Computed values

bcc-Mo Σ19 (116)[1$\bar{1}$0] symmetric tilt grain boundary containing F, interstitial site, solute coverage 3.27 atoms/nm² by r2SCAN + Landauer transport (remark: this method missed its lab check on pure metals' clean boundaries; the solute changed the boundary's structure; may not be converged) → change in specific resistance relative to the clean grain boundary 0.077 fΩ m², AR 0.928 fΩ m², mean reflection coefficient for electrons 53.5 %, ballistic Landauer conductance per unit area 0.5767 ×10¹⁵ S/m²